[r²SCAN+rVV10] Pm2GeI2 (space group P-3m1): ΔE(VB1–VB2) = 0.00 eV
[r²SCAN+rVV10] PbK2Cl2F2 (space group I4/mmm): ΔE(VB1–VB2) = 1.99 eV
[r²SCAN+rVV10] Cs2CaMgP2 (space group P-4m2): ΔE(VB1–VB2) = 0.00 eV
[r²SCAN+rVV10] BiPrTl2S4 (space group P2/m): ΔE(VB1–VB2) = 1.06 eV
[r²SCAN] LaNaP2O7 (space group Pnma): ΔE(VB1–VB2) = 0.00 eV
[r²SCAN+rVV10] MgCaCs2As2 (space group Ibam): ΔE(VB1–VB2) = 0.07 eV
[r²SCAN] MgMo3S4 (space group P-1): ΔE(VB1–VB2) = 0.12 eV
[r²SCAN+rVV10] Sn2InI5 (space group I4/mcm): ΔE(VB1–VB2) = 0.10 eV
[r²SCAN+rVV10] HgCs4As2 (space group R-3m): ΔE(VB1–VB2) = 0.24 eV
[r²SCAN+rVV10] Ba4O3 (space group P-43m): ΔE(VB1–VB2) = 2.95 eV
[r²SCAN] orthorhombic perovskite RhSmO3: ΔE(VB1–VB2) = 0.15 eV
[r²SCAN+rVV10] C7H13NO8 (space group P21): ΔE(VB1–VB2) = 0.00 eV
[r²SCAN+rVV10] YSe2 (space group Immm): ΔE(VB1–VB2) = 0.42 eV
[r²SCAN+rVV10] C5H7BrO2Pd (space group P-1): ΔE(VB1–VB2) = 0.07 eV
[r²SCAN+rVV10] C2H16B9N (space group P21): ΔE(VB1–VB2) = 0.00 eV
[r²SCAN] AuNaP2 (space group C2/c): ΔE(VB1–VB2) = 0.93 eV
[r²SCAN] Na5SiP3 (space group P21/c): ΔE(VB1–VB2) = 0.00 eV
[r²SCAN] Ca6Si2NF (space group Fm-3m): ΔE(VB1–VB2) = 0.00 eV
[r²SCAN+rVV10] BeN2H6F2 (space group P21/c): ΔE(VB1–VB2) = 0.00 eV
[r²SCAN+rVV10] SnCdCa2Br8 (space group P2/m): ΔE(VB1–VB2) = 1.08 eV
[r²SCAN] NaNbO3 (space group Pnma): ΔE(VB1–VB2) = 0.00 eV
[r²SCAN+rVV10] lead diselenide (PbSe2) (space group Pa-3): ΔE(VB1–VB2) = 0.00 eV
[r²SCAN+rVV10] C5H6ClN3 (space group P21/c): ΔE(VB1–VB2) = 0.00 eV
[r²SCAN] K2PtN3O6Cl3 (space group P21/m): ΔE(VB1–VB2) = 0.00 eV